DFT results

Calculations on Hf substituting for Ti in Ti2AlSn (P4/mmm) (1 in 16) with DFT (LDA) yield an electronic DOS in a window of about ±0.4 eV centered on the Fermi energy of 0.786 states/eV per atom. Calculations on Y substituting for In (4-fold site) in InTe (I4/mcm) (1 in 16) with DFT (r2SCAN) yield a substitutional energy of -2.29 eV. With hybrid DFT (HSE06), we obtain for neutral antisite zirconium on the lithium sublattice in LiZrPdIn (F-43m, No. 216) (32-site supercell) a calculated E_LUMO − E_HOMO of 0.000 eV, a total magnetic moment per cell of 3 μ_B and a highest spin magnetic moment among all atomic sites of 1.088 μ_B. Calculations on LaTaO4 (I4_1/a, No. 88) with vdW-DF-C09 yield a calculated energy gap of 4.55 eV.